Task: estimate the r2SCAN+rVV10 result for a Pca2_1 HfO<sub>2</sub> (100) slab in vacuum (6 cation layers) (polar axis c, with 2 × (O added as a peroxide) on each face per 25 Å² cell) (remark: the same calculation in HSE06 missed its lab check; the k-mesh can miss a band edge).
Answer: ionisation energy (from the bulk band edge, mean of both faces) 9.13 eV

Q: What does HSE06 + Boltzmann transport with a constant mean free path give for Mg2Ir5AlB2 (P4/mbm) (r2SCAN structure) (remark: not checked against measurements)?
A: The transverse orbital magnetoresistance Δρ/ρ (averaged over three axes, with field times mean free path at 100 T nm) is 4.3 %, the transverse orbital magnetoresistance Δρ/ρ (averaged over three axes, with field times mean free path at 1000 T nm) is 86 %, the longitudinal orbital magnetoresistance Δρ/ρ (averaged over three axes, with field times mean free path at 100 T nm) is 2.4 % and the longitudinal orbital magnetoresistance Δρ/ρ (averaged over three axes, with field times mean free path at 1000 T nm) is 42 %.